[LDA + Kubo-Greenwood on PBEsol geometries] PdAl (P213), randomly placed Al atoms on Pd sites, 6.2 per 100 lattice sites, or 12% of the Pd sites, atoms at rest, averaged over directions (remark: not checked against measurements): electrical resistivity in the T → 0 limit = 73.2 uOhm cm, ρ_res/c (c = defect concentration) = 12 μΩ cm per % of sites
[PBEsol + Kubo-Greenwood] AuAl2 (Fm-3m, cubic), vacancies created by randomly removing Al atoms, 5.8 per 100 lattice sites, or 9% of the Al sites, atoms at rest, averaged over directions (remark: not checked against measurements; spin-orbit coupling, which is left out, would probably raise it): electrical resistivity in the T → 0 limit = 37.9 uOhm cm, ρ_res/c (c = defect concentration) = 6.5 μΩ cm per % of sites
[r2SCAN + Kubo-Greenwood on PBEsol geometries] Co (P6_3/mmc, hexagonal), P randomly substituted for Co, 6.2 per 100 lattice sites, begun with parallel moments, atoms at rest, averaged over directions, two spin channels in parallel (remark: not checked against measurements; spin mixing could raise it; functionals differ widely on it; this functional tends to overestimate metals' moments): electrical resistivity in the T → 0 limit = 61.4 uOhm cm, ρ_res/c (c = defect concentration) = 9.8 μΩ cm per % of sites
[LDA + Kubo-Greenwood on PBEsol geometries] Al3Zr (I4/mmm), randomly placed Al vacancies, D023 structure, 12.0 per 100 lattice sites, or 16% of the Al sites, atoms at rest, averaged over directions (remark: not checked against measurements; a cell changed shape, which a film might not allow; not fully relaxed): electrical resistivity in the T → 0 limit = 172 uOhm cm, ρ_res/c (c = defect concentration) = 14 μΩ cm per % of sites
[r2SCAN + Kubo-Greenwood on PBEsol geometries] CoAl (Pm-3m, cubic), Al randomly substituted for Co, 2.8 per 100 lattice sites, or 6% of the Co sites, atoms at rest, averaged over directions (remark: not checked against measurements; the extrapolation to zero broadening is over 20% unsure): electrical resistivity in the T → 0 limit = 41.9 uOhm cm, ρ_res/c (c = defect concentration) = 15 μΩ cm per % of sites
[LDA + Kubo-Greenwood on PBEsol geometries] TaN (P-6m2, hexagonal), Si randomly substituted for Ta, 5.9 per 100 lattice sites, or 12% of the Ta sites, atoms at rest, averaged over directions (remark: not checked against measurements; the cells have too few levels near the Fermi level for a sure extrapolation; unreliable and perhaps mostly an artifact, as the method gives even the perfect crystal a sizable resistivity; the host has few or slow carriers, so it may be off severalfold): electrical resistivity in the T → 0 limit = 623 uOhm cm, ρ_res/c (c = defect concentration) = 110 μΩ cm per % of sites
[r2SCAN + Kubo-Greenwood on PBEsol geometries] Ti (P6_3/mmc, hexagonal), C atoms dispersed at random in the lattice interstices, 12.0 per 100 lattice sites, atoms at rest, averaged over directions (remark: not checked against measurements): electrical resistivity in the T → 0 limit = 151 uOhm cm, ρ_res/c (c = defect concentration) = 13 μΩ cm per % of sites
[r2SCAN + Kubo-Greenwood on PBEsol geometries] RuAl (Pm-3m), randomly placed interstitial O atoms, 6.1 per 100 lattice sites, atoms at rest, averaged over directions (remark: not checked against measurements): electrical resistivity in the T → 0 limit = 44.6 uOhm cm, ρ_res/c (c = defect concentration) = 7.3 μΩ cm per % of sites
[LDA + Kubo-Greenwood on PBEsol geometries] ZrN (Fm-3m, cubic), O randomly substituted for N, 2.9 per 100 lattice sites, or 6% of the N sites, atoms at rest, averaged over directions (remark: not checked against measurements): electrical resistivity in the T → 0 limit = 7.9 uOhm cm, ρ_res/c (c = defect concentration) = 2.7 μΩ cm per % of sites
[LDA + Kubo-Greenwood on PBEsol geometries] YAl (Cmcm, orthorhombic), Y randomly substituted for Al, 6.2 per 100 lattice sites, or 12% of the Al sites, atoms at rest, averaged over directions (remark: not checked against measurements; even the perfect host changes shape in PBEsol, so it may not keep this structure; a cell changed shape, which a film might not allow): electrical resistivity in the T → 0 limit = 151 uOhm cm, ρ_res/c (c = defect concentration) = 24 μΩ cm per % of sites
[PBEsol + Kubo-Greenwood] Pd2Si (P-62m), randomly placed interstitial O atoms, 5.8 per 100 lattice sites, atoms at rest, averaged over directions (remark: not checked against measurements; part may come from the host's own distortion; many defects may have changed form on relaxing; a cell changed shape, which a film might not allow): electrical resistivity in the T → 0 limit = 144 uOhm cm, ρ_res/c (c = defect concentration) = 25 μΩ cm per % of sites
[LDA + Kubo-Greenwood on PBEsol geometries] structurally amorphous Al2Sc, melt-quenched, atoms at rest (remark: the same calculation in r2SCAN missed its lab check on glasses; a learned potential made the glass): resistivity at 0 K = 134 uOhm cm
[LDA + Kubo-Greenwood on PBEsol geometries] Al3V (I4/mmm), randomly placed V atoms on Al sites, D022 structure, 6.2 per 100 lattice sites, or 8% of the Al sites, begun with parallel moments, atoms at rest, averaged over directions, two spin channels in parallel (remark: not checked against measurements; spin mixing could raise it; unreliable and perhaps mostly an artifact, as the method gives even the perfect crystal a sizable resistivity; the host has few or slow carriers, so it may be off severalfold): electrical resistivity in the T → 0 limit = 346 uOhm cm, ρ_res/c (c = defect concentration) = 55 μΩ cm per % of sites
[PBEsol + Kubo-Greenwood] Al2Y (Fd-3m), antisite disorder, long-range order parameter 0.76, where 1 is ordered and 0 random, atoms at rest, averaged over directions (remark: not checked against measurements): electrical resistivity in the T → 0 limit = 144 uOhm cm
[PBEsol + Kubo-Greenwood] IrSi (Pnma, orthorhombic), Ir randomly substituted for Si, 6.0 per 100 lattice sites, or 12% of the Si sites, atoms at rest, averaged over directions (remark: not checked against measurements; part may come from the host's own distortion; a cell changed shape, which a film might not allow): electrical resistivity in the T → 0 limit = 215 uOhm cm, ρ_res/c (c = defect concentration) = 36 μΩ cm per % of sites
[PBEsol + Kubo-Greenwood] Cu (Fm-3m, cubic), Si randomly substituted for Cu, 12.0 per 100 lattice sites, atoms at rest, averaged over directions (remark: not checked against measurements): electrical resistivity in the T → 0 limit = 26.8 uOhm cm, ρ_res/c (c = defect concentration) = 2.2 μΩ cm per % of sites
[LDA + Kubo-Greenwood on PBEsol geometries] TiSi2 (Cmcm, orthorhombic), vacancies created by randomly removing Ti atoms, 6.1 per 100 lattice sites, or 18% of the Ti sites, atoms at rest, averaged over directions (remark: not checked against measurements): electrical resistivity in the T → 0 limit = 166 uOhm cm, ρ_res/c (c = defect concentration) = 27 μΩ cm per % of sites
[PBEsol + Kubo-Greenwood] CoSi (P2_13, cubic), vacancies created by randomly removing Co atoms, 6.2 per 100 lattice sites, or 12% of the Co sites, atoms at rest, averaged over directions (remark: not checked against measurements; unreliable and perhaps mostly an artifact, as the method gives even the perfect crystal a sizable resistivity; the host has few or slow carriers, so it may be off severalfold): electrical resistivity in the T → 0 limit = 341 uOhm cm, ρ_res/c (c = defect concentration) = 55 μΩ cm per % of sites
[r2SCAN + Kubo-Greenwood on PBEsol geometries] RuSi (Pm-3m, cubic), Si randomly substituted for Ru, 6.1 per 100 lattice sites, or 12% of the Ru sites, atoms at rest, averaged over directions (remark: not checked against measurements; many defects may have changed form on relaxing; not fully relaxed): electrical resistivity in the T → 0 limit = 99.3 uOhm cm, ρ_res/c (c = defect concentration) = 16 μΩ cm per % of sites
[LDA + Kubo-Greenwood on PBEsol geometries] Ta (Im-3m), randomly placed Si atoms on Ta sites, 6.0 per 100 lattice sites, atoms at rest, averaged over directions (remark: not checked against measurements): electrical resistivity in the T → 0 limit = 30.8 uOhm cm, ρ_res/c (c = defect concentration) = 5.1 μΩ cm per % of sites
[r2SCAN + Kubo-Greenwood on PBEsol geometries] RhSi (Pnma, orthorhombic), vacancies created by randomly removing Rh atoms, 6.0 per 100 lattice sites, or 12% of the Rh sites, atoms at rest, averaged over directions (remark: not checked against measurements; the true value may be far higher, owing to localization; the host has few or slow carriers, so it may be off severalfold): electrical resistivity in the T → 0 limit = 335 uOhm cm, ρ_res/c (c = defect concentration) = 56 μΩ cm per % of sites
[r2SCAN + Kubo-Greenwood on PBEsol geometries] structurally amorphous Ir35Si65, melt-quenched, atoms at rest (remark: this method missed its lab check on glasses; the true value may be far higher, owing to localization; such Si-rich glasses come out far too low; a learned potential made the glass): resistivity at 0 K = 452 uOhm cm
[r2SCAN + Kubo-Greenwood on PBEsol geometries] Al3Ni (Pnma), randomly placed Ni vacancies, 6.2 per 100 lattice sites, or 25% of the Ni sites, atoms at rest, averaged over directions (remark: not checked against measurements): electrical resistivity in the T → 0 limit = 34.4 uOhm cm, ρ_res/c (c = defect concentration) = 5.5 μΩ cm per % of sites
[LDA + Kubo-Greenwood on PBEsol geometries] Rh (Fm-3m, cubic), B atoms dispersed at random in the lattice interstices, 12.0 per 100 lattice sites, atoms at rest, averaged over directions (remark: not checked against measurements): electrical resistivity in the T → 0 limit = 16.2 uOhm cm, ρ_res/c (c = defect concentration) = 1.3 μΩ cm per % of sites
[PBEsol + Kubo-Greenwood] Mo2N (I4_1/amd, tetragonal), H randomly substituted for N, 3.1 per 100 lattice sites, or 9% of the N sites, atoms at rest, averaged over directions (remark: not checked against measurements; may be somewhat high, as the method gives the perfect crystal a resistivity too; the perfect host distorts too; even the perfect host changes shape in PBEsol, so it may not keep this structure): electrical resistivity in the T → 0 limit = 46.2 uOhm cm, ρ_res/c (c = defect concentration) = 15 μΩ cm per % of sites
[LDA + Kubo-Greenwood on PBEsol geometries] Ta2N (P-3m1, trigonal), Ti randomly substituted for Ta, 3.0 per 100 lattice sites, or 5% of the Ta sites, atoms at rest, averaged over directions (remark: not checked against measurements; the extrapolation to zero broadening is over 20% unsure; may be somewhat high, as the method gives the perfect crystal a resistivity too): electrical resistivity in the T → 0 limit = 3.7 uOhm cm, ρ_res/c (c = defect concentration) = 1.2 μΩ cm per % of sites
[PBEsol + Kubo-Greenwood] MoSi2 (I4/mmm, tetragonal), vacancies created by randomly removing Mo atoms, 3.2 per 100 lattice sites, or 10% of the Mo sites, atoms at rest, averaged over directions (remark: not checked against measurements; over 15% unsure, as the sampled cells differ; the extrapolation to zero broadening is over 20% unsure; the cells have too few levels near the Fermi level for a sure extrapolation; the true value may be far higher, owing to localization; the host has few or slow carriers, so it may be off severalfold): electrical resistivity in the T → 0 limit = 704 uOhm cm, ρ_res/c (c = defect concentration) = 220 μΩ cm per % of sites
[PBEsol + Kubo-Greenwood] ZrSi2 (Cmcm, orthorhombic), Zr randomly substituted for Si, 2.9 per 100 lattice sites, or 4% of the Si sites, atoms at rest, averaged over directions (remark: not checked against measurements; many defects may have changed form on relaxing): electrical resistivity in the T → 0 limit = 144 uOhm cm, ρ_res/c (c = defect concentration) = 49 μΩ cm per % of sites
[LDA + Kubo-Greenwood on PBEsol geometries] NiSi2 (Fm-3m, cubic), P randomly substituted for Si, 5.8 per 100 lattice sites, or 9% of the Si sites, atoms at rest, averaged over directions (remark: not checked against measurements): electrical resistivity in the T → 0 limit = 26.4 uOhm cm, ρ_res/c (c = defect concentration) = 4.6 μΩ cm per % of sites
[r2SCAN + Kubo-Greenwood on PBEsol geometries] NiSi (Pnma, orthorhombic), B randomly substituted for Si, 6.2 per 100 lattice sites, or 12% of the Si sites, atoms at rest, averaged over directions (remark: not checked against measurements; the extrapolation to zero broadening is over 20% unsure; a cell changed shape, which a film might not allow): electrical resistivity in the T → 0 limit = 20.0 uOhm cm, ρ_res/c (c = defect concentration) = 3.2 μΩ cm per % of sites
[PBEsol + Kubo-Greenwood] Ir (Fm-3m), randomly placed Si atoms on Ir sites, 5.8 per 100 lattice sites, atoms at rest, averaged over directions (remark: not checked against measurements): electrical resistivity in the T → 0 limit = 25.4 uOhm cm, ρ_res/c (c = defect concentration) = 4.4 μΩ cm per % of sites
[LDA + Kubo-Greenwood on PBEsol geometries] Ta2Si (I4/mcm, tetragonal), Ta randomly substituted for Si, 6.2 per 100 lattice sites, or 19% of the Si sites, atoms at rest, averaged over directions (remark: not checked against measurements; spin-orbit coupling, which is left out, would probably raise it; many defects may have changed form on relaxing): electrical resistivity in the T → 0 limit = 127 uOhm cm, ρ_res/c (c = defect concentration) = 21 μΩ cm per % of sites